Computed values

B3LYP-D4/C-PCM gives the transition state in the aqueous cleavage of the Ge-Si bond of Ge(GeH3)(SiH3)(OH)-SiH3 (a cluster model of SiGe) by water (3 further explicit waters, in pure water, direct path with no adduct; at this point: Ge-O forms, Ge-Si breaks and H transfer) a Ge-Si distance (bond to the leaving group) of 3.431 Å, a magnitude of the imaginary frequency of 65 cm-1, a Ge-O distance (forming bond) of 1.950 Å and an angle between the forming bond and the bond to the leaving group of 69 degrees.
B3LYP-D4/C-PCM gives the third transition state in the aqueous oxidation of the Ge-Si bond of Ge(GeH3)2(OH)-SiH3 (a cluster model of SiGe) by HO2⁻ (3 further explicit waters, etchant at 1 mol/L, multistep oxidation; at this point: Ge-O forms and O-O breaks) a Ge-Si distance (bond to the leaving group) of 2.815 Å, a magnitude of the imaginary frequency of 142 cm-1, a Ge-O distance (forming bond) of 2.795 Å and an angle between the forming bond and the bond to the leaving group of 36 degrees.
B3LYP-D4/C-PCM gives the intermediate that forms as the OH⁻ ion splits the Ge–Si bond of an aqueous Ge(SiH3)3-SiH3 cluster used to model SiGe (3 further explicit waters, etchant at 1 mol/L, direct path with no adduct; at this point: with the bond broken and a new group on the center) a Ge-Si distance (bond to the leaving group) of 4.022 Å, a Ge-O distance (new bond) of 1.856 Å and an angle between the new bond and the bond to the leaving group of 53 degrees.
B3LYP-D4/C-PCM predicts that the first transition state in SiGe hydrolysis in liquid water, modeled as Ge-Si bond breaking in the GeH(GeH3)(SiH3)-SiH3 cluster (3 further explicit waters, in pure water, direct path with no adduct; at this point: Ge-O forms and Ge-Si breaks) has a Ge-Si distance (bond to the leaving group) of 3.332 Å, a magnitude of the imaginary frequency of 169 cm-1, a Ge-O distance (forming bond) of 1.993 Å and an angle between the forming bond and the bond to the leaving group of 153 degrees.